Computed values

Q: What does r2SCAN+rVV10 give for a C atom (in a molecule with no bond to the surface; bonded to 3 H and C; one of 4 alike) of intact adsorbed Hf(NEtMe)4 on (101) face of alpha-cristobalite SiO₂ with 2.4 O-bound trimethylsilyl groups and 2.4 OH groups per square nanometre (surface concentration Γ = 0.61 nm⁻²) (remark: one of several forms of this termination)?
A: The bond length d(C-H) is 1.09 Å, the C–C bond length is 1.52 Å and the z − z(top heavy atom of the adsorbate-free surface) is 0.8 Å.